DFT results

At the ωB97M-V//PBE0-D3(BJ) level, the gas-phase reaction Ti(OEt)4 → Ti(OEt)3 + OEt (remark: not checked against measurements; unsure, as CCSD(T) disagrees) shows a bond dissociation enthalpy at 298 K of 375.5 kJ/mol, a Gibbs energy of reaction at 298 K and 1 bar of 313 kJ/mol, a Gibbs energy of reaction at 500 K and 1 bar of 267 kJ/mol and a Gibbs energy of reaction at 700 K and 1 bar of 221 kJ/mol.